Calculated properties

H-covered, 2×2-reconstructed InP(001) surface, neutral O atom on P's site, every dimer bearing a single H, lateral cell area of 1.39 nm² by RPBE//r2SCAN+rVV10 (remark: r2SCAN+rVV10 missed its lab check) -> segregation energy, atomic layer 9 → atomic layer 3 (negative values favor segregation) -0.51 eV, segregation energy E(atomic layer 5) − E(atomic layer 9) -0.08 eV, segregation energy from the ninth to the seventh atomic layer (negative if favourable) -0.08 eV